{"formula": "tetragonal MnPt12Al3", "sg": "P4/mmm, #123", "xc": "r2SCAN", "mean atoms-in-molecules (AIM) basin volume for Mn [Å³]": 9.6, "mean atoms-in-molecules (AIM) basin volume for Pt [Å³]": 17.6, "mean atoms-in-molecules (AIM) basin volume for Al [Å³]": 5.1}
{"formula": "hexagonal MgIrZn4", "sg": "P6/mmm, #191", "xc": "r2SCAN", "mean atoms-in-molecules (AIM) basin volume for Mg [Å³]": 5.6, "mean atoms-in-molecules (AIM) basin volume for Ir [Å³]": 22.3, "mean atoms-in-molecules (AIM) basin volume for Zn [Å³]": 14.7}